Q: What does r2SCAN give for GaIn4Zn [I422, #97]?
A: The absorption cross section per particle volume (C_abs/V) for a small sphere immersed in water, 400 to 700 nm is 3.6 μm²/μm³ and the absorption cross section per particle volume (C_abs/V) for a small sphere immersed in water, 700 to 1350 nm is 0.96 μm²/μm³.

Q: What does r2SCAN give for InZrS2 [P-3m1]?
A: The unscreened plasma energy of the conduction electrons is 3.98 eV, the smallest eigenvalue of the unscreened plasma frequency tensor is 2.56 eV, the lowest plasmon excitation energy is 1.94 eV, the above-plasmon transparency window width is 0.00 eV, the solar absorptivity of the opaque material is 57 % and the luminous transmittance of a 10 nm thick film is 64 %.

Task: estimate the r2SCAN result for Mn5Pd6Ag [Immm].
Answer: atomic volume 15.0 Å³/atom

Task: estimate the r2SCAN result for AlGa4Au3Ca2 [P-4m2, #115].
Answer: average QTAIM atomic volume of Ca 14.2 Å^3, average QTAIM atomic volume of Au 27.7 Å^3, average QTAIM atomic volume of Ga 18.7 Å^3 and average QTAIM atomic volume of Al 12.3 Å^3

Task: estimate the r2SCAN+rVV10 result for C20H15BrN2OS [P-1, #2].
Answer: E_above_hull 240 meV atom⁻¹, crystal binding energy relative to isolated atoms 5.18 eV per atom and volumetric mass density 1.61 g cm⁻³

Task: estimate the r2SCAN result for BaSr2Pt7B2 [R-3m].
Answer: bare plasma frequency ωpl 3.06 eV, root mean square (RMS) electron velocity on the Fermi surface 5.46 ×10⁵ m/s, ρλ 30.0 ×10⁻¹⁶ Ω m², lowest plasma frequency ωp 2.57 eV, highest plasma frequency ωp in any direction 3.85 eV and ρλ along the most favorable axis 20.8 ×10⁻¹⁶ Ω m²

Q: What does r2SCAN give for AlNiCu2 [P4/mmm, #123]?
A: The atomic volume is 11.6 Å³/atom.

Q: What does r2SCAN give for CaTcIrSi2 [I-4m2]?
A: The absorption cross section per particle volume (C_abs/V) for a small sphere immersed in water, 400 to 700 nm is 18 μm²/μm³ and the absorption cross section per particle volume (C_abs/V) for a small sphere immersed in water, 700 to 1350 nm is 5.5 μm²/μm³.